Calculated properties

Crystal & Space group & System & Method & Remark & Result & measured \\
\hline
B2 YMg & Pm-3m, cubic & - & DFT (PBEsol) & - & ρ 3.545 g cm⁻³; mean nearest-neighbour distance 3.254 Å; lattice parameter a 3.757 Å; ⟨d⟩ from the Mg site to its 8 NNs 3.254 Å & a = 3.79 Å (CsCl type, 298 K) \\
W3MoS4Se4 & Pm, monoclinic & - & optB88-vdW & - & theoretical minimum vertical band gap 1.212 eV & - \\
Nd2Ir2O7 & Fd-3m & +1.5% biaxial strain in the (001) plane & SevenNet-l3i5 (machine-learned potential) & - & volume per atom 13.2 Å³/atom & - \\
TiTa3NbC5 & R3m, rhombohedral & -3% uniaxial strain along [0001] & r2SCAN meta-GGA & - & theoretical bandgap energy 0.00 eV & - \\
BaCaZrNbO6 & F-43m & on the lattice of BaSrZrNbO6 & DFT (PBE) & - & DOS within ~0.2 eV of EF 0.206 states/eV per atom & - \\
ScAlN2 & Cm, monoclinic & -1.5% biaxial strain in the (010) plane & WC & - & theoretical minimum vertical band gap 3.250 eV & - \\
TlGeI3 & R3m, rhombohedral & - & r2SCAN meta-GGA & - & volume per atom 43.7 Å³/atom & - \\
MnFe3B4 & Pm & -1% biaxial strain in the (001) plane & PET-OMat-S (machine-learned potential) & - & ΔE vs. the undeformed cell 2.270 meV per atom; average of the two in-plane principal stresses (tension taken as positive) -4.521 GPa & - \\
SnSi2O6 & C222 & - & DFT (PBE) & - & volume per atom 16.6 Å³/atom & - \\
beta-CoGa & - & +3% biaxial strain in the (110) plane & WC & - & DOS within ~0.2 eV of EF 0.648 states/eV per atom; average Fermi velocity 2.668 10⁵ m/s & - \\
Y2HfTiO7 & Cm & -1% biaxial strain in the (010) plane & DFT (PBE) & - & hole effective mass (harmonic mean over directions) 1.526 m0; ΔE vs. the undeformed cell 1.633 meV per atom; average of the two in-plane principal stresses (tension taken as positive) -1.602 GPa & - \\
NaAgCrO3 & Fddd, orthorhombic & - & PBE+U & - & largest local spin magnetic moment μ_spin 2.970 μ_B & - \\
Co2VSi & Fm-3m & - & DFT (PBE) & - & magnetization M 0.74 μ_B/atom & - \\
PdNiGe & P63/mmc, hexagonal & - & DFT (PBEsol) & - & ΔHf -0.27 eV/atom & - \\
HfZrSn2S8 & - & 2D sheet & HSE06 hybrid DFT & - & theoretical bandgap energy 2.16 eV & - \\
BaMnPSb & I4/mmm, tetragonal & - & DFT (PBEsol) & - & ΔHf -0.69 eV/atom & - \\
CaHfAu2Sn4 & P4/mmm, tetragonal & - & PET-OMAD-S (machine-learned potential) & - & GH 25.50 GPa; Young's modulus (Voigt–Reuss–Hill average) 68.71 GPa; elastic stiffness coefficient c11 99.66 GPa; elastic stiffness coefficient c12 73.83 GPa; elastic stiffness coefficient c13 54.90 GPa; elastic stiffness coefficient c33 109.4 GPa & - \\
RhPt & R-3m, rhombohedral & +1.6% biaxial strain in the (0001) plane & DFT (PBEsol) & - & volume per atom 14.5 Å³/atom & - \\
BaCuP & P63/mmc, hexagonal & +1% uniaxial strain along [0001] & DFT-LDA & - & avg. transverse strain εT -0.278 % & - \\
CsCl-type CoSi & Pm-3m, cubic & - & DFT (PBEsol) & - & volume per atom 10.4 Å³/atom & - \\
PbSn & F222, orthorhombic & +1% biaxial strain in the (100) plane, other dimensions held & DFT (PBEsol) & - & DOS within ~0.2 eV of EF 0.553 states/eV per atom; ΔE vs. the undeformed cell 2.018 meV per atom; average of the two in-plane principal stresses (tension taken as positive) 1.147 GPa & - \\
Pb2Si3C3Sn2 & R3m, rhombohedral & - & r2SCAN meta-GGA & - & ΔHf 0.35 eV/atom & - \\
CdCoO2 & P-4m2 & - & LAK & doubtful & DOS within ~0.4 eV of EF 0.198 states/eV per atom & - \\
HfTiN2 & P-6m2, hexagonal & +2% uniaxial strain along [1-100], other dimensions held & r2SCAN+rVV10 & - & DOS within ~0.2 eV of EF 0.259 states/eV per atom & - \\
nitratine (NaNO3) & - & -0.75% biaxial strain in the (11-20) plane & DFT-LDA & - & electron effective mass m* 2.45 m0 & - \\
WMoSiN & Pmm2 & +3% uniaxial strain along [010] & DFT (PBE) & - & DOS within ~0.2 eV of EF 0.401 states/eV per atom; average Fermi velocity 3.889 10⁵ m/s; ΔE vs. the undeformed cell 9.257 meV per atom; σ (uniaxial, tension positive) 7.657 GPa & - \\
Na4Sb3Br3 & Cm, monoclinic & - & DFT (PBEsol) & - & ΔHf -0.79 eV/atom & - \\
Cd4Hg2SSe5 & P3m1, trigonal & - & HSE06+D3(BJ) & - & theoretical minimum vertical band gap 0.716 eV & - \\
Bi3SbS6 & - & 2D sheet & DFT (PBEsol) & doubtful & electron affinity 5.34 eV & - \\
tetragonal WO3 & P4/nmm, tetragonal & +1.5% biaxial strain in the (001) plane & DFT-LDA & doubtful & electron effective mass m* 0.23 m0 & unstrained WO3 (P21/c): electron mass = 0.9 m_e (298 K, approximate value) \\
L12 Pd3Sn & Pm-3m & - & MACE-MPA-0 (machine-learned potential) & without LO-TO splitting & highest phonon wavenumber at q = 0 (without LO–TO splitting) 189 1/cm & - \\
Zr2SnGeO8 & Cmm2, orthorhombic & - & DFT-LDA & - & electron effective mass m* 0.68 m0 & - \\